Computed values

According to r²SCAN+rVV10, the band of the O-H stretch of hydrogen-bonded OH bonded to Si (the lower in wavenumber of 2 such; one mode per cell) at the reacting site before the step O-H* + O-SiCl3* → (O)2SiCl2* + HCl (earlier: SiCl4 binds at O-H and loses Cl as HCl) on amorphous SiO₂ slab bearing 4.1 OH per square nanometer of surface (simulation cell of 1.5 nm²) (remark: not checked against measurements; one small patch, and a learned potential made the glass) has an absolute IR intensity A per cell (E-field perpendicular to the surface) of 0.0 km/mol. At the r2SCAN meta-GGA level, the point defect Hᵢ in rutile TiO₂ (space group P4₂/mnm) (charge +1, Cs symmetry, atom: the defect's H, with 1 O and 1 Ti as neighbours) (remark: the perfect host has unstable modes in r2SCAN) shows an ω_E (stiffest axis, all other atoms clamped) of 3426 1/cm, an Einstein wavenumber along the intermediate principal axis (all other atoms fixed) of 1029 1/cm and a ν̃_E (softest axis, all other atoms fixed) of 722 1/cm. According to transition-state theory on r²SCAN+rVV10, HfCl4 adsorbed on a full inhibitor layer of acetylacetone (enol) (bound by Hacac + OH* → C5H7O2* + H2O; 2.5 per nm²), less one molecule per cell, on model Ru native oxide: disordered RuO₂ overlayer on Ru(0001), 3.8 OH per nm² (A = 1.57 nm², P = 10 Pa) (remark: not checked against measurements; one patch of a glass that a learned potential made; with estimated vibrations) has a log10 θ_eq of the intact molecule at 250 °C, neglecting reactions of 0.0. At the ωB97M-V/SMD//B3LYP-D4 level, the fifth transition state in the aqueous cleavage of the Si-N bond of Si(NH2)2(OH)-NHSiH3 (a cluster model of silicon nitride) by HF (3 further explicit waters, etchant at 1 mol/L, associative path; at this point: H transfer) shows a WBI(Si–N_leaving) of 0.51, a net atomic charge of the silicon centre from intrinsic atomic orbitals of 1.80 e and an intrinsic atomic orbital (IAO) charge of the departing nitrogen of -1.03 e. According to optB88-vdW//r²SCAN+rVV10, MoCl5 adsorbed on a full inhibitor layer of (dimethylamino)trimethylsilane (bound by SiMe3(NMe2) → SiC5H14N* + ½ H2; 2.0 per nm²), less one molecule per cell, on bare Mo(110) surface (supercell area of 1.54 nm²) (remark: not checked against measurements) has a molecular adsorption energy, E(surface + molecule) − E(surface) − E(molecule) of -6.74 eV. At the DFT (PBEsol) level, Pca2_1 ZrO₂:(Al,Ti) with 12.5% Al and 6.25% Ti on the cation sublattice and 3.12% charge-compensating V_O on the O sublattice (stress-free, one SQS (Zr₂₆Al₄Ti₂O₆₂), homogeneous switching, polar layers become spacers and spacers become polar) (remark: not checked against measurements) shows an energy barrier to polarisation reversal, ΔE_b of 18.9 meV per formula unit, an E_reversed − E_initial (dopants fixed in place) of 1.1 meV per formula unit and a spontaneous polarization P_s (half the switched charge along c) of 40.3 μC/cm². According to r²SCAN+rVV10//rev-vdW-DF2, the reaction Rh(cod)Cp(g) + 69/2 O3(g) → Rh(s) + 13 CO2(g) + 69/2 O2(g) + 17/2 H2O(g) (cod: 1,5-cyclooctadiene) (remark: this method missed its lab check, putting depositions too far uphill) has an electronic energy change of the reaction, ΔE of -133.36 eV, a ΔG_rxn (200 °C, each gas at 1 bar) of -147.18 eV, a ΔG_rxn (300 °C, each gas at 1 bar) of -150.19 eV and a ΔG_rxn (400 °C, each gas at 1 bar) of -153.12 eV. At the rev-vdW-DF2//r²SCAN+rVV10 level, the etch step (*Ge)(*GeH)(*Si)Si(OH) + H2O(g) + H2O(g) → (*GeH)(*Si)Si(OH)2 + *GeH + H2O(g) (H2O breaking the Si-Ge back bond, with a second H2O as the proton's relay) on H-terminated Si₀.₅Ge₀.₅(100)-(2×1) with one H per dimer atom (silicon atom with starting bonds of 1.66 Å to oxygen, 2.36 Å to silicon and 2.40 and 2.47 Å to germanium, losing the 2.40 Å bond, 1.22 nm² simulation cell) (remark: r2SCAN+rVV10 missed its lab check on barriers; one random arrangement of the alloy) shows an activation barrier relative to the adsorbed reactants of 1.47 eV, a transition state energy E_TS referenced to the free reactants of 0.57 eV and an E_a,rev (from adsorbed products) of 1.04 eV. At the HSE06 hybrid DFT level, Li on Zn's site next to a vacancy of O in InGaZnO4 (space group P2/m) (with its cations ordered, on the O site with 3 In + 1 Zn neighbours at a mean 2.12 Å, net spin 0 μB at charge +1 and 1 μB at charge 0, in a metastable form at charge +1) (remark: one charge is never the lowest (negative U); such barriers missed their lab check, and real ones can be far lower) shows a hole capture barrier E_b (classical, CCD, initial charge state q = 0) of 0.93 eV. According to r2SCAN meta-GGA, a single oxygen vacancy near the interface between (100)-oriented orthorhombic Hf₀.₅Zr₀.₅O₂ and the amorphous SiO₂ beneath it (3.0 Å into the orthorhombic Hf0.5Zr0.5O2 from interface 1, at a site bonded to 2 Hf + 2 Zr, Fermi level at the VBM of orthorhombic Hf0.5Zr0.5O2, against O2 molecules) (remark: one site in one model; a nearby site is lower; a lower state of another sort isn't counted; not checked against measurements) has a defect formation energy in charge state +2 of -0.15 eV. At the DFT (PBEsol) level, a random distribution of interstitial hydrogen in Ru (space group P6₃/mmc) (N_defects/N_sites = 3.1/100) shows an rms displacement u_rms of atoms from their lattice sites of 0.02 Å, a largest principal strain against the perfect crystal at equal volume (in any cell, uncertain by up to 2 points) of 0.1 % and an average number of Ru neighbors per interstitial atom of 6. According to RPBE, a pseudomorphic Nb film on the bare TiN(100) surface (remark: the same calculation in r2SCAN+rVV10 missed its lab check on wetting) has a differential formation energy per atom of monolayer 1, unstrained bulk metal reference (wetting if negative) of 0.80 eV, an energy per atom to add ML 2, referenced to strain-free bulk metal of 0.14 eV, an energy per atom to add ML 3, referenced to strain-free bulk metal of 0.22 eV, a first-monolayer wetting energy per unit area relative to the bulk metal (negative = wetting) of 1.44 J/m2 and a monolayer binding energy per adatom, relative to atoms in vacuum, for the first ML (> 0 if bound) of 5.59 eV. At the r²SCAN+rVV10 level, the reaction [C4H4N]* + MoCl5 → Cl* + [C4H4N]MoCl4 at a full inhibitor layer of pyrrole (bound by pyrrole + OH* → C4H4N* + H2O; 2.7 per nm²), less one molecule per cell, on amorphous Al₂O₃ surface bearing 7.2 OH groups per nm² (supercell area of 1.11 nm²) (remark: not checked against measurements; from a constrained structure, not a true saddle; one patch of a glass that a learned potential made; the slab has a lower form) shows a ΔE_TS (vs. separated reactants) of -0.99 eV and an activation energy from the adsorbed state of 0.80 eV. According to transition-state theory on PBE0-D3(BJ), the gas-phase reaction WOF4 + NH3 → WOF3(NH2) + HF (remark: not checked against measurements; the barrier from the reactants' complex may be much higher) has a log10 of the pseudo-first-order rate constant in s⁻¹ at 100 Pa of co-reactant and 200 °C of -5.5, a log10 of the pseudo-first-order rate constant in s⁻¹ at 100 Pa of co-reactant and 300 °C of -4.1 and a log10 of the pseudo-first-order rate constant in s⁻¹ at 100 Pa of co-reactant and 400 °C of -3.0. At the r²SCAN on HSE06 geometries level, the N_C–F_C center in 4H-SiC (4H polytype, charge -1, spin 1/2, on the hexagonal site of C and the quasi-cubic site of C, about C1 symmetry, nucleus: C with 4 Si at 1.88 to 1.93 Å, 1.93 Å from the atom with the most spin) (remark: in a test radical the isotropic part was over 25% off the all-electron value) shows an isotropic ¹³C hyperfine coupling constant of 29.5 MHz and an anisotropic ¹³C HFC A_aniso (A∥ = A_iso + 2A_aniso) of 2.84 MHz. At the optB88-vdW//rev-vdW-DF2 level, *Si₂H₆ + *Cl → *SiH₃SiH₂ + *HCl on Cu(111) (remark: not checked against measurements; an adsorbate has partly split) shows a reaction energy for separately adsorbed reactants and products of 1.02 eV. According to HSE06-D3(BJ)//r²SCAN+rVV10, the reaction OH* + AcOH → OAc* + H2O (AcOH = acetic acid) on amorphous WO3 with 4.1 OH per nm² (a model of tungsten's native oxide) (1.46 nm² cell) (remark: not checked against measurements; one patch of a glass that a learned potential made) has a reaction energy between isolated reactants and isolated products of -0.13 eV. According to r²SCAN with semicore states, an O atom (bonded to 3 Ga at 1.88 to 1.96 Å) in glassy Ga₂O₃ (pristine, quenched model 4) (remark: such values missed their lab check; a learned potential made the glass) has a ¹⁷O quadrupole coupling C_Q (eQV_zz/h) of 5.79 MHz. According to r2SCAN meta-GGA, interstitial He at the I2 stacking fault on (0001) in Hf (space group P63/mmc) (remark: not checked against measurements) has a segregation energy for the most stable site in the planar fault, with negative values meaning binding of -0.376 eV. At the LDA on r²SCAN+rVV10 geometries level, a shorted capacitor of polar (Pca21) Hf0.5Zr0.5O2 (001) between Ti-ended TiN(111) electrodes (8 cation planes thick, ordered alloy, rock-salt TiN strained to fit the film, abrupt single-domain model, polarization counted from cubic fluorite, with 1/6 O added for each outermost cation at its top interface, polarized away from the top interface) (remark: not checked against measurements; the film became distorted at an interface) shows an internal electric field along the film normal (positive along the polarization) of -1.1 MV/cm. At the HSE06 hybrid DFT level, the point defect Hᵢ in monoclinic ZrO₂ (at the global minimum of its migration energy profile) (remark: a rival form or path lies close; not checked against measurements) shows a lowest principal elastic dipole moment at charge +1 and E_F = E_v (positive sign: defect expands the lattice) of -1.4 eV, a middle of the three eigenvalues of the elastic dipole P, charge state q = +1, Fermi level pinned at the VBM, P > 0 for expansion of 1.7 eV and a maximum eigenvalue of the elastic dipole tensor P_ij for q = +1 and E_F = E_VBM (positive = expansive) of 5.4 eV. According to scalar-relativistic Hartree-Fock, an isolated pair of neutral P and Re atoms (lowest electronic state found, relative to the separate atoms) (remark: not checked against measurements) has an interatomic potential at 0.6 Å of 868.1 eV, an interatomic potential at 0.7 Å of 515.3 eV and an interatomic potential at 0.8 Å of 319.6 eV. At the LAK on r²SCAN geometries level, the metal with the most spin at an O vacancy (charge +1) in In-Ga-Zn oxide (amorphous, 2:1:2 metal atomic ratio) (remark: not checked against measurements; a learned potential made the glass; the isotropic part lacks core polarization; such forms are almost never the stable ones; most sites may ionize in a larger cell) shows an isotropic ¹¹⁵In hyperfine coupling (mean over 7 sites where that is In) of 3232 MHz, an isotropic hyperfine coupling constant (hfcc) of indium-115, minimum for the 7 sites in which that atom is indium of 1748 MHz, a maximum isotropic ¹¹⁵In hyperfine coupling constant among 7 sites where that atom is In of 4797 MHz, a scatter (1σ) of the isotropic ¹¹⁵In hyperfine coupling (over 7 sites where that is In) of 998 MHz, an isotropic ⁶⁷Zn hyperfine coupling (mean over 5 sites where that is Zn) of 332 MHz and an isotropic ⁶⁷Zn hyperfine coupling (lowest of 5 sites where that is Zn) of 223 MHz. At the r²SCAN+rVV10 level, the etch step *Ga + *AsH2 + HF(g) → *Ga-F + AsH3(g) (HF turning AsH2 into AsH3; once the site has reacted with 1 HF) on GaAs(110), with one OH on each top Ga and one H on each top As (cell area 1.35 nm²) (remark: not checked against measurements; a surface atom is also pulled from its site; includes a rearrangement after desorption; the surface is metastable, as it has a lower form) shows a desorption energy of the product molecule of -0.33 eV. At the HISS level, complex of one oxygen vacancy and 2 hydrogen atoms near the a-HfO₂/a-In₂O₃ interface (in the amorphous HfO₂, 5.4 Å away from interface 1) (remark: one site in one model; shallow levels aren't counted; the passivant doesn't stay bonded at the defect; a nearby site is lower; a lower state of another sort isn't counted) shows a thermodynamically stable charge state for all Fermi levels in the gap of amorphous In₂O₃ of 4 e. At the DFT-LDA level, gallium and tantalum co-doped Hf₀.₅Zr₀.₅O₂, antipolar orthorhombic phase (Pbca), at 6.25% and 6.25% of cation sites, respectively (fully relaxed, single Hf₁₄Zr₁₄Ga₂Ta₂O₆₄ SQS) (remark: not checked against measurements) shows a shortest lattice parameter of the pseudocubic cell of 4.943 Å, a b_pc (a_pc ≤ b_pc ≤ c_pc) of 4.997 Å and a maximum pseudocubic lattice parameter of 5.169 Å. At the r²SCAN+rVV10 + SOC level, Si_Hf point defect in suspended monolayer 1T-HfS₂ (remark: such values missed their lab check) shows an ε(2+/0) − E_v of -0.27 eV, an E_c − ε(2+/0) of 1.84 eV and a (+2/0) charge transition level relative to the vacuum level of -6.92 eV. According to HSE06 ΔSCF on r²SCAN geometries, the Hᵢ–Va_N center in hexagonal GaN (charge 0, atom: Ga with 3 N at 1.97 to 2.06 Å and 1 Ga at 2.70 Å, 1.8 Å from the defect) (remark: such values missed their lab check, which had only other elements) has a Ga 2p BE shift vs. pristine crystal of -0.36 eV. According to r²SCAN+rVV10//rev-vdW-DF2, the reaction Ir(MeCp)(cod)* + H* → Ir(cod)* + MeCpH* on Ir(211) (MeCpH: 1-methylcyclopentadiene, cod: 1,5-cyclooctadiene) (remark: this method puts whole depositions too far uphill) has a reaction energy for separately adsorbed reactants and products of -1.30 eV. According to r²SCAN+rVV10, single Ru atom on Se-deficient freestanding monolayer 1H-WSe₂, one Se atom removed from the top surface (adatom arriving from the upper side, at its relaxed position) (remark: this method missed its lab check) has an out-of-plane position relative to the sheet center plane of 1.89 Å. According to HISS, Au on Hf's site in monoclinic HfO2 (space group P21/c) (net spin 0 μB at charge -3 and 1 μB at charge -4) (remark: it has rearranged away from the named sites; one charge is never the lowest (negative U); such values missed their lab check) has an E_rel (q = -3, from the q = -4 geometry) of 2.11 eV, a Huang–Rhys S of the final charge state -3 after a vertical transition at the geometry of charge state -4 of 91, an energy of the effective phonon mode at charge -3, 1D configuration coordinate for the -3/-4 transition of 21 meV and an energy of the effective phonon mode at charge -4, 1D configuration coordinate for the -3/-4 transition of 19 meV. According to optB88-vdW//rev-vdW-DF2, WHCl₄* dissociation to WCl₄* + H* at the (110) surface of tungsten (remark: the same calculation in rev-vdW-DF2 missed its lab check) has an E_a from the adsorbed reactant of 0.47 eV.